1. monoclinic O2Zr, substitutional gallium impurity at the zirconium site neighboring an interstitial fluorine atom, charge -1, spin 1/2, about C1 symmetry, nucleus: Zr with 8 O at 2.05 to 2.36 Å, 2.22 Å from the atom with the most spin: r²SCAN on HSE06 geometries (remark: this charge is never the stable one; the isotropic part lacks core polarization; in a test radical the isotropic part was over 25% off the all-electron value) axial ⁹¹Zr hyperfine coupling b (A∥ = a + 2b) 0.41 MHz
2. ordered Hf0.5Zr0.5O2 (Pc), substitutional aluminum impurity at the hafnium site neighboring a substitutional nitrogen impurity at the oxygen site, polar orthorhombic phase, Hf and Zr in alternate (001) planes, charge +3, spin 1/2, on the O site with 2 Hf and 1 Zr at a mean 2.11 Å, about C1 symmetry, nucleus: Zr with 7 O at 2.05 to 2.32 Å, 3.11 Å from the atom with the most spin: HSE06 (remark: the isotropic part lacks core polarization) axial ⁹¹Zr hyperfine coupling b (A∥ = a + 2b) -3.13 MHz